Within r²SCAN, the point defect Ge_As in YFe4As2 (P42/mnm, no. 136) (1 in every 8 substituted) (remark: doubtful) is found to have a net magnetic moment of the simulation cell (spin only) of 42.78 μ_B.
The point defect In_Se (q = 0) (site 4 of 4) in In3Se2S (P3m1, no. 156) (supercell of 48 atoms) was studied in LDA (remark: doubtful), where its net magnetic moment of the simulation cell (spin only) equals 0.283 μ_B and its largest atomic spin magnetic moment equals 0.077 μ_B.
Within LDA, the point defect V_Cl (q = 0) in cubic RbMnCl3 (supercell of 40 atoms) (remark: doubtful) is found to have a net magnetic moment of the simulation cell (spin only) of 0.001 μ_B and a largest atomic spin magnetic moment of 4.135 μ_B.
The point defect Sn_Sb in Ca2BiSbO6 (R-3, no. 148) (1 in every 4 substituted) was studied in r²SCAN (remark: doubtful), where its net magnetic moment of the simulation cell (spin only) equals 0.407 μ_B and its largest atomic spin magnetic moment equals 0.030 μ_B.